Formula; Symmetry; Case; Theory; Electronic density of states near the Fermi level (within about 0.2 eV) [states/eV per atom]
Sc6RhAs2; P-62m; -; r2SCAN+SOC; 1.271
(001) Ag4Ba3Sn2 surface; No. 12; 9.3 Å slab; r2SCAN+SOC; 0.685
(110) IrV8 surface; No. 139; 18.8 Å slab; optPBE-vdW; 1.133
(100) Mo2NbW surface; No. 71; 11.1 Å slab; r2SCAN+SOC; 0.805
(10-10) Cu3Ga2Sc surface; No. 194; 10.7 Å slab; PBEsol; 0.482
Au5Sn4; No. 87; -; r2SCAN; 0.414
Ti2Pt3Cu3; R32; (10-10) surface, 10.1 Å film; r2SCAN; 0.586
(10-10) AgAl2Au2La surface; No. 164; 11.5 Å slab; rev-vdW-DF2; 0.624